| formula | space group | case | functional | remark | result | experiment |
|---|---|---|---|---|---|---|
| CdSbAs | I212121 | - | HSE06 hybrid DFT | - | calculated least direct gap 1.28 eV | - |
| BaCaHgSb2 | Cmc21 | - | HSE06 hybrid DFT | - | calculated band gap 0.3 eV | - |
| La6AgIn3Te14 | P3 | temperature: 300 | r2SCAN meta-GGA | - | lattice thermal conductivity in its best direction at 300 K by the Boltzmann equation in r2SCAN 0.53 W/(m K); mean lattice thermal conductivity with one isotope of each element at 300 K by the Boltzmann equation in r2SCAN 0.50 W/(m K); share of the heat-carrying phonons' scattering that is by four-phonon collisions at 300 K by the Boltzmann equation in r2SCAN 9.2 %; free path beyond which half of the heat is carried at 300 K by the Boltzmann equation in r2SCAN 32.6 nm; lattice thermal conductivity along a at 300 K by the Boltzmann equation in r2SCAN 0.53 W/(m K); lattice thermal conductivity along b at 300 K by the Boltzmann equation in r2SCAN 0.53 W/(m K) | - |
| BaCr2O4 | Pmmn | - | r2SCAN+U | without scattering by spins | lattice thermal conductivity along a at 600 K by the Boltzmann equation in r2SCAN+U 9.06 W/(m K); lattice thermal conductivity along b at 600 K by the Boltzmann equation in r2SCAN+U 3.66 W/(m K); lattice thermal conductivity along c at 600 K by the Boltzmann equation in r2SCAN+U 9.67 W/(m K); lattice thermal conductivity in its best direction at 600 K by the Boltzmann equation in r2SCAN+U 9.67 W/(m K); mean lattice thermal conductivity with one isotope of each element at 600 K by the Boltzmann equation in r2SCAN+U 7.58 W/(m K) | - |
| Ag3CuZn4Ge2Si2Te12 | P1 | - | MPB, on r2SCAN with the gap of HSE06 | - | least pitch of two waveguides at 1550 nm 1194 nm | - |
| CoCu6Ga3 | P4/mmm | (1 1 0) surface plane | r2SCAN meta-GGA | - | work function 4.8 eV | - |
| LiAl4O5(OH)3 | Pm | - | r2SCAN meta-GGA | - | shear modulus 112 GPa; Young's modulus 271 GPa | - |
| FeVO4-IV | - | - | r2SCAN+U | - | formation energy -2.0 eV per atom | FeVO4 (P-1): formation enthalpy = -277.72 kcal/mol (298 K) |
| Hf2Ta2CN3 | R-3m | (01-18) surface plane | r2SCAN meta-GGA | - | surface energy 1.6 J/m² | - |
| Ta9Nb4O10 | P4/mmm | - | r2SCAN meta-GGA | - | bulk modulus 256 GPa | - |
| W2SeS3 | P-6m2 | temperature: 300 | r2SCAN+D4 | - | lattice thermal conductivity along c at 300 K by the Boltzmann equation in r2SCAN 0.99 W/(m K) | - |
| Th2SnGeTe2 | Pmm2 | - | r2SCAN meta-GGA | - | bulk modulus 78 GPa | - |
| Na2SeO3 | P21/c | - | r2SCAN+rVV10 | - | density 3.58 g/cm³; energy above competing phases -119 meV/atom; cohesive energy 3.86 eV/atom | density = 3.4 g/cm³ (monoclinic) |
| chalcopyrite CdGeAs2 | - | (1 0 2) surface plane | r2SCAN+rVV10 | - | surface energy 0.7 J/m² | - |
| chalcopyrite CdSiAs2 | - | (1 1 0) surface plane | r2SCAN meta-GGA | - | ionization energy 5.4 eV | - |
| (NO2)BiF6 | Cmmm | - | r2SCAN+rVV10 | - | density 4.52 g/cm³; energy above competing phases -55 meV/atom; cohesive energy 3.32 eV/atom | - |